First-principles data

1. amorphous SiO2 film surface with an areal OH density of 4.1/nm², reaction O-H* + Hf(NEtMe)4 → O-Hf(NEtMe)3* + HNEtMe (Hf(NEtMe)4 = tetrakis(ethylmethylamido)hafnium) at a full inhibitor layer of bis(dimethylamino)dimethylsilane (bound by SiMe2(NMe2)2 + H* → SiC4H12N* + C2H7N; 2.1 per nm²), less one molecule per cell,, 1.45 nm² supercell: rev-vdW-DF2//r2SCAN+rVV10 (remark: not checked against measurements; one patch of a glass that a learned potential made; the reference layer relaxed to a lower form; the slab has a lower form) ETS − E(separated reactants) -0.47 eV, activation barrier relative to the adsorbed state 0.38 eV, E(adsorbed products) − E(separated reactants) -1.64 eV, reaction energy to the fully separated products, referenced to the separated reactants -1.24 eV
2. amorphous Si3N4 with 4.3 NH2 and 4.3 NH per 100 Å² of surface, reaction [C5H7O2]* + Mo(NMe2)4 → NMe2* + [C5H7O2]Mo(NMe2)3 (Mo(NMe2)4 = tetrakis(dimethylamido)molybdenum) at a full inhibitor layer of acetylacetone (enol) (bound by Hacac + NH2* → C5H7O2* + NH3; 3.4 per nm²), less one molecule per cell,, 1.16 nm² supercell: rev-vdW-DF2//r2SCAN+rVV10 (remark: not checked against measurements; from a constrained structure, not a true saddle; its edge-sharing tetrahedra may be unusually reactive; one patch of a glass that a learned potential made; the slab has a lower form) ETS − E(separated reactants) 3.14 eV, activation barrier relative to the adsorbed state 4.12 eV